DFT results

| formula | system | method | remark | bond length C-H [Å] | bond length C-O (to the adsorbate) [Å] |
|---|---|---|---|---|---|
| silylated SiO2 (α-cristobalite, (101) face) with 2.4 –OSi(CH₃)₃ and 2.4 residual OH per nm² | surface C atom (bonded to 3 H, and to O of the adsorbate; 1.2 Å below the adsorbate-free surface's top heavy atom) beside reacted H2O2 (split into CH4O (with CH3 from the slab, with no bond to the surface) and OH (on Si)), coverage = 0.61/nm2 | r²SCAN+rVV10 | one of several forms of this termination; other products may be lower | 1.09 | 1.43 |